First-principles data

crystal	space group	case	theory	remark	result
TiSi2	Fddd, orthorhombic	Si randomly substituted for Ti, 9% of Ti sites, equivalent to 2.9 per 100 total lattice sites	LDA on PBEsol geometries	-	Fermi-level DOS per atom 0.40 states/(eV atom)
ZrN	Fm-3m, cubic	unsupported nanowire of diameter 0.81 nm with its axis along [110], made, 14-atom Zr7N7 repeat unit	PBEsol on rescaled r2SCAN geometries	another spin state competes	Fermi-level DOS per atom 0.560 states/(eV atom)
Mo	Im-3m, cubic	freestanding 1.73 nm thick membrane with (100) surface orientation, made, number of atomic layers N = 11	PBEsol on rescaled r2SCAN geometries	-	Fermi-level DOS per atom 0.769 states/(eV atom)
Ag	Fm-3m, cubic	freestanding 1.42 nm thick membrane with (111) surface orientation, made, number of atomic layers N = 6	PBEsol on rescaled r2SCAN geometries	-	Fermi-level DOS per atom 0.278 states/(eV atom)
Cu	Fm-3m, cubic	unsupported nanowire of diameter 0.99 nm with its axis along [111], made, 42 atoms per period	RPBE on rescaled r2SCAN geometries	-	Fermi-level DOS per atom 0.266 states/(eV atom)
NbAs	I41md, tetragonal	freestanding 0.52 nm thick membrane with (100) surface orientation, made, number of atomic layers N = 3	PBEsol on rescaled r2SCAN geometries	-	Fermi-level DOS per atom 0.945 states/(eV atom)
IrAl	Pm-3m, cubic	freestanding 0.64 nm thick membrane with (110) surface orientation, made, 3-atomic-layer slab, ordered O adsorption on the top side at a coverage of 7.9 × 10¹⁴ atoms/cm²	PBEsol + non-self-consistent spin-orbit coupling on rescaled r2SCAN geometries	-	DOS(EF) normalised by the number of atoms in the conductor 0.458 states/(eV atom)
CuAl2	I4/mcm, tetragonal	randomly distributed O interstitials, 2.9 for every 100 atomic sites of the perfect crystal	GGA-PBEsol	-	Fermi-level DOS per atom 0.31 states/(eV atom)
RhSi	P213, cubic	unsupported nanowire of diameter 0.86 nm with its axis along [110], made, 30-atom Rh15Si15 repeat unit	PBEsol + non-self-consistent spin-orbit coupling on rescaled r2SCAN geometries	functionals differ widely on its moments	Fermi-level DOS per atom 0.526 states/(eV atom)
PtSi	Pnma, orthorhombic	randomly distributed O interstitials, 6.0 for every 100 atomic sites of the perfect crystal	LDA on PBEsol geometries	the perfect host distorts too; many defects may have changed form on relaxing	Fermi-level DOS per atom 0.24 states/(eV atom)
Ru	P63/mmc, hexagonal	freestanding 0.27 nm thick membrane with (11-20) surface orientation, made, number of atomic layers N = 2	PBEsol on rescaled r2SCAN geometries	functionals differ widely on its moments	Fermi-level DOS per atom 1.92 states/(eV atom)
CoSi2	Fm-3m, cubic	freestanding 0.71 nm thick membrane with (100) surface orientation, made, 5 atomic planes, Si termination on each side, ordered F adsorption on the top surface at 7.1 atoms nm⁻²	r²SCAN	-	DOS(EF) normalised by the number of atoms in the conductor 0.405 states/(eV atom)